First-principles data

At the DFT-PBEsol level, tetragonal Pt3Mo (space group I4/mmm) shows a volume of 15 Å3/atom. At the SevenNet-l3i5 (machine-learned potential) level, tetragonal CrMo4 (space group I4/m) shows a volume of 15 Å3/atom. At the DFT-PBEsol level, tetragonal B4NAs2Bi (space group I-4) (remark: without LO-TO splitting) shows a highest optical phonon frequency at Γ of 798 cm-1. According to r2SCAN50+SOC, rhombohedral TaLi7O6 (space group R3) (+1.2% uniaxial strain parallel to [0001]) has a computed direct gap Eg,dir of 9.709 eV.